baddeleyite (zirconium oxide), Ar in an interstitial position by DD-RSH-CAM (remark: the carriers may be the host's own; a lower state may be missing; this method missed its lab check) => (0/+2) transition level above the valence band 2.42 eV, (0/+2) transition level below the conduction band 3.87 eV, (−1/0) acceptor level above the valence band 5.62 eV, (−1/0) acceptor level below the conduction band 0.66 eV
amorphous indium zinc oxide with an atomic In:Zn ratio of 1:3, Zn atom (bonded to 4 O; 3.67 Å from the defect) at interstitial H (charge +1; as a hydroxyl; nearest metals Zn at 2.1 Å, Zn at 2.4 Å, In at 2.6 Å, In at 2.7 Å and Zn at 2.7 Å) by DFT-r2SCAN (remark: such values missed their lab check; a learned potential made the glass; includes a lasting rearrangement of the glass) => QCC C_Q for Zn-67 8.0 MHz, EFG tensor asymmetry 0.21
Os in P63/mmc, Ru migration by the vacancy mechanism, on Os's site, paired with a vacancy of Os by PBEsol on r²SCAN geometries (remark: the same calculation in r2SCAN missed its lab check on differences between solutes) => activation energy of diffusion with equilibrium vacancies 6.71 eV, activation energy of diffusion at a fixed vacancy concentration 3.23 eV
polar orthorhombic (Pca21) Hf0.5Zr0.5O2 with Ba on 3.12% of the cation sites and compensating vacancies on 1.56% of the O sites, (001) film at -2% biaxial strain, one quasi-random Zr16Hf15BaO63 cell, single domain, axis 1 the long one and 3 along the polarization as counted from fluorite by DFT-PBEsol (remark: not checked against measurements; functionals disagree widely) => piezoelectric stress constant e33 -0.91 C/m²
metallic rhodium (Rh) in No. 225, unsupported 1.1-nm-thick nanosheet with (111) faces, made, 5 atomic layers, with 8 Cl atoms/nm² adsorbed in an ordered layer on the top face by DFT-r2SCAN (remark: not checked against measurements; the adsorbed atoms are so close that they probably repel and overlap; for the clean film: magnetic here, unlike the bulk, perhaps spuriously) => E_ads per Cl atom (vs. ½ Cl₂, negative = exothermic, ZPE excluded) -1.35 eV
clean W(110), reaction ZrCl4 → ZrCl3* + Cl* at a full inhibitor layer of (dimethylamino)trimethylsilane (bound by SiMe3(NMe2) → SiC5H14N* + ½ H2; 2.0 per nm²), less one molecule per cell,, 1.48 nm² cell by optB88-vdW//r²SCAN+rVV10 (remark: not checked against measurements) => transition-state energy relative to the separated reactants -3.25 eV, surface reaction barrier starting from the adsorbed state 0.36 eV, E(adsorbed products) − E(separated reactants) -3.25 eV
amorphous InGaZnO₄ with a low mass density of 4.75 g cm⁻³, In atom (with a share of the trapped electrons; neighbours O at 2.13, 2.15 and 2.16 Å; nearest metal Zn at 2.51 Å; 2.85 Å from the defect) at interstitial H (charge -1; as a hydroxyl; nearest metals Ga at 2.4 Å, In at 2.5 Å, Zn at 2.7 Å, In at 2.9 Å and In at 3.0 Å) by r²SCAN ΔSCF (remark: not checked against measurements; a learned potential made the glass; metals trap two of the electrons, and in HSE06 such forms are almost never as stable as charge +1; without the cell's charged background, about 0.2 eV higher per unit of positive charge) => ΔEB(In 3d) with respect to the pristine-film In average -0.59 eV
B in place of one Mo atom in the top plane of the stepped Mo(321) surface by RPBE on rescaled rev-vdW-DF2 geometries (remark: the same calculation in rev-vdW-DF2 missed its lab check on pure metals) => energy change on replacing one molybdenum atom with boron drawn from gaseous BH₃ less 3/2 H₂, the removed atom going to solid molybdenum -1.31 eV, energy of segregation from the corresponding site 4.0 Å deep to this site (negative if favorable) -2.46 eV
one Co atom on free-standing monolayer 1T-TiS2 with one S vacancy in the upper face by HSE06+rVV10 on r²SCAN+rVV10 geometries (remark: the same calculation in r2SCAN+rVV10 missed its lab check) => maximum binding energy over all sites, relative to the free atom (positive = bound) 2.54 eV, energy at the penetration transition state, referenced to the free atom -2.11 eV, ΔE_min (ref. adatom on pristine sheet) 0.67 eV, saddle-point energy for permeation through the sheet, relative to an adatom on the pristine sheet 1.11 eV
N at the Σ11 (332)[1-10] symmetric tilt grain boundary in fcc Cu, one solute atom per 1.20 nm² by DFT-PBEsol (remark: the same calculation in r2SCAN missed its lab check) => ΔE_seg for the lowest-energy segregation site, bulk Cu interstitial reference (negative = attractive) -0.75 eV
3C-SiC in F-43m, Ga on Si's site, charge -1, no free-carrier scattering, 1e20 defects/cm³ by r²SCAN + T-matrix and Boltzmann transport (remark: this method missed its lab check on dopants that give free carriers; the defect's scattering is probably a little low; may not be converged in the phonon mesh) => LTC at 300 K with the defect modelled solely by changes in interatomic force constants 414 W/(m K)
the first intermediate in the aqueous cleavage of the In-P bond of In(OH)2(H2O)-PH2 (a cluster model of InP) by HCl, 3 further explicit waters, etchant at 1 mol/L, its parts already together, a path on which the metal first binds the new group; at this point: with the bond whole and a new group other than water on the metal by ωB97M-V/SMD//B3LYP-D4 => WBI(In–P_leaving) 0.93, IAO-derived charge of the indium center 1.23 e, IAO atomic charge on the departing P atom -0.24 e, In-Cl Wiberg bond order (new bond) 0.69
amorphous Al₂O₃ film surface with an areal OH density of 7.2/nm², reaction SiMe2(NMe2)2 → SiMe2(NMe2)* + NMe2* (SiMe2(NMe2)2 = bis(dimethylamino)dimethylsilane), 1.11 nm² cell, gas at 10 Pa by transition-state theory on rev-vdW-DF2//r²SCAN+rVV10 (remark: this method missed its lab check on sticking probabilities; one patch of a glass that a learned potential made; other bonds change too; the saddle covers only part of the step; the slab has a lower form; with estimated vibrations) => common logarithm of the forward reaction rate coefficient (per second, from the adsorbed state) at 250 °C -4.6
one Xe atom on free-standing monolayer h-BN with a ten-atom hole (two fused rings) whose 8 rim atoms each carry one H, the relaxed defect's two sides differ, and one is called the upper, in its physisorption well on the way out below by r²SCAN+rVV10 => height above the sheet's mid-plane -2.47 Å, lateral offset from the center of the defect 0.29 Å, Bader charge on Xe 0.01 e, nearest-neighbor distance from guest Xe to sheet H 3.26 Å, nearest-neighbor distance from guest Xe to sheet B 4.07 Å, maximum atomic displacement in the sheet 0.51 Å
TiN (100), bare, reaction MoO2Cl2 → MoO2Cl2* (between the inhibitors) at a full inhibitor layer of pivalic acid (bound by tBuCOOH → C5H9O2* + ½ H2; 3.9 per nm²), less one molecule per cell,, 1.78 nm² cell, gas at 10 Pa by transition-state theory on optB88-vdW//r²SCAN+rVV10 (remark: not checked against measurements; from a constrained structure, not a true saddle; the adsorbed precursor is ionized, so this holds only at about one per cell; the top may be a constrained point on the way into the layer; with estimated vibrations) => Arrhenius activation energy Ea with the adsorbed state as initial state, T = 400 °C 0.45 eV, common logarithm of the forward reaction rate coefficient (per second, from the adsorbed state) at 400 °C 7.6
polar α-In₂Se₃-type monolayer Al₂Se₃ covered with a monolayer of MoS₂, 2×2 on √3×√3 cells, rotated by 30°, the polar layer strained to fit, as the polar layer's dipole switches from away from MoS2 to toward it by rev-vdW-DF2 (remark: not checked against measurements) => total-energy change per area, ΔE_tot/A 0.33 meV/Å^2, shift of the electrostatic potential in the vacuum above relative to that in the vacuum below 3.554 V, CBO change (MoS₂ minus polar layer) -2.010 eV, change in the mean on-site electrostatic potential of MoS₂ referenced to that of the polar layer 1.752 V